Simulation summary

formula  space group  system  method  result
UFe2P2  I4/mmm  -  LDA  density of states within about 0.4 eV of the Fermi level 1.563 states/eV per atom; largest spin moment on one atom 0.000 μB
Nb3MoAl4  I4mm  -  PBEsol  density of states within about 0.4 eV of the Fermi level 0.699 states/eV per atom; shear modulus (Hill average) 62.25 GPa; Young's modulus (Hill average) 163.3 GPa; highest zone-centre vibration of the computed cell 336.4 cm⁻¹; energy of mixing from MoAl and NbAl in the P4/nmm structure 7.149 meV/atom; Poisson's ratio (Hill average) 0.312
Au4AgCu2Sn5  P3m1  neutral silver on the tin site (site 5 of 5), 36-atom supercell  PBEsol  density of states within about 0.4 eV of the Fermi level 0.369 states/eV per atom
AgCu2I4  I-4  -  HSE06  density of states within about 0.4 eV of the Fermi level 0.615 states/eV per atom
Ta2MoVS8  Pmm2  neutral sulfur on the tantalum site (site 1 of 2), 24-atom supercell  r2SCAN+D3(BJ)  density of states within about 0.4 eV of the Fermi level 0.298 states/eV per atom; spin polarisation near the Fermi level -16.60 %; net spin moment of the cell 4.284 μB; largest spin moment on one atom 1.302 μB
Sr3Ag3Zn8  C2/m  -  HSE06  density of states within about 0.4 eV of the Fermi level 0.400 states/eV per atom
D024 TiPd3  P63/mmc  In substituting for Pd (site 2 of 2), 1 in 36  HSE06  density of states within about 0.4 eV of the Fermi level 0.363 states/eV per atom
Cs2Cd2AsBi  P4mm  neutral missing arsenic atom, 24-atom supercell  r²SCAN  density of states within about 0.4 eV of the Fermi level 0.158 states/eV per atom
barium bismuth oxide (BaBiO3)  P-1  -  optB86b-vdW  density of states within about 0.4 eV of the Fermi level 0.065 states/eV per atom
ordered PtSe1.6Te0.4  P-1  -  BEEF-vdW  density of states within about 0.4 eV of the Fermi level 0.237 states/eV per atom
β-TiCu4  -  -  r2SCAN+rVV10  density of states within about 0.4 eV of the Fermi level 0.389 states/eV per atom
MoReSn2S8  P1  -  optB88-vdW  density of states within about 0.4 eV of the Fermi level 0.334 states/eV per atom
CuNiIrS4  Imma  neutral nickel on the iridium site, 28-atom supercell  HSE06  density of states within about 0.4 eV of the Fermi level 0.248 states/eV per atom
Sc4BiTe3  Pmm2  -  r2SCAN+SOC  density of states within about 0.4 eV of the Fermi level 0.606 states/eV per atom
Y4AsP2  P21/m  lutetium substituting for yttrium (next to 4 P), on 1 of 16 sublattice sites  PBEsol  density of states within about 0.4 eV of the Fermi level 0.579 states/eV per atom
TaMoW2B2  Cmmm  -  HSE06  density of states within about 0.4 eV of the Fermi level 0.321 states/eV per atom